First-principles data

C on Si's site next to vanadium (V, which isn't a vacancy) on Si's site in 4H-SiC (P63mc) (4H polytype, charge -1, spin 1, on the quasi-cubic site of Si and the quasi-cubic site of Si, about C1 symmetry, nucleus: V with 4 C at 2.01 to 2.05 Å, part of the defect and with the most spin) was studied in DD-PBE0 on HSE06 geometries, where its Voronoi atomic spin population ρ equals 1.822 electrons.
Within hybrid DFT (HSE06), the La–W complex (La<sub>Hf</sub>–W<sub>Hf</sub>) in monoclinic HfO<sub>2</sub> (charge -1, spin 1, about C1 symmetry, nucleus: Hf with 7 O at 2.05 to 2.26 Å, 3.4 Å from the atom with the most spin) is found to have a Voronoi atomic spin population ρ of 0.004 electrons and a N<sub>d</sub>↑ − N<sub>d</sub>↓ in the atom's PAW sphere of 0.003 electrons.
Within hybrid DFT (HSE06), Al on Si's site next to Zr on Si's site in alpha-quartz SiO2 (P3221) (charge 0, spin 1/2, about C1 symmetry, nucleus: Si with 4 O at 1.60 to 1.62 Å, 3.46 Å from the atom with the most spin) (remark: HSE06, which gave the structure, may spread the hole too far) is found to have a Voronoi atomic spin population ρ of -0.001 electrons, a l = 0 projected spin population in the atom's PAW sphere of -0.001 electrons, an atomic p spin population ρ<sub>p</sub> (PAW sphere) of -0.002 electrons and a N<sub>d</sub>↑ − N<sub>d</sub>↓ in the atom's PAW sphere of 0.002 electrons.
The Se–Se complex (Se<sub>Si</sub>–Se<sub>Si</sub>) in c-Si (charge +1, spin 1/2, about D3d symmetry, nucleus: Si with 4 Si at 2.35 to 2.36 Å, 3.86 Å from the atom with the most spin, mean of 6 alike) was studied in PBEsol on HSE06 geometries (remark: probably depends on the cell's size; sensitive to the k-mesh), where its Voronoi atomic spin population ρ equals 0.006 electrons.
The Ge–Nb complex (Ge<sub>Zr</sub>–Nb<sub>Zr</sub>) in monoclinic O<sub>2</sub>Zr (P2<sub>1</sub>/c) (charge -2, spin 1/2, about C1 symmetry, nucleus: Zr with 7 O at 2.05 to 2.28 Å, 3.42 Å from the atom with the most spin) was studied in DD-PBE0 on HSE06 geometries, where its Voronoi atomic spin population ρ equals 0.008 electrons.
Within hybrid DFT (HSE06), the Mg–Ti complex (Mg<sub>Si</sub>–Ti<sub>Si</sub>) in beta-N<sub>4</sub>Si<sub>3</sub> (P6<sub>3</sub>/m) (charge -1, spin 1/2, about C1 symmetry, nucleus: Si with 4 N at 1.72 to 1.74 Å, 1.74 Å from the atom with the most spin, the higher in isotropic coupling's size of 2 such) is found to have a Voronoi atomic spin population ρ of 0.003 electrons, a l = 0 projected spin population in the atom's PAW sphere of -0.003 electrons, an atomic p spin population ρ<sub>p</sub> (PAW sphere) of -0.007 electrons and a N<sub>d</sub>↑ − N<sub>d</sub>↓ in the atom's PAW sphere of 0.007 electrons.
Within PBEsol on HSE06 geometries, Sn on Ga's site next to a vacancy of Ga in zinc-blende GaAs (F-43m) (charge 0, spin 1, about Cs symmetry, nucleus: Sn with 4 As at 2.58 to 2.61 Å, part of the defect, 5.93 Å from the atom with the most spin) (remark: probably depends on the cell's size) is found to have a Voronoi atomic spin population ρ of 0.007 electrons.
Within r2SCAN on HSE06 geometries, the Si–O complex (Si<sub>La</sub>–O<sub>i</sub>) in hexagonal La<sub>2</sub>O<sub>3</sub> (P-3m1) (charge 0, spin 1/2, about C1 symmetry, nucleus: La with 7 O at 2.35 to 2.74 Å, 2.64 Å from the atom with the most spin, mean of 2 alike) (remark: this charge is never the stable one) is found to have a Voronoi atomic spin population ρ of -0.003 electrons.